Formula; Space group; Theory; Result
Fe10AlB3; Fm-3m; r2SCAN meta-GGA; "shear modulus 83 GPa; Young's modulus 216 GPa"
SrIn2As2; P63/mmc; r2SCAN meta-GGA; bulk modulus 50 GPa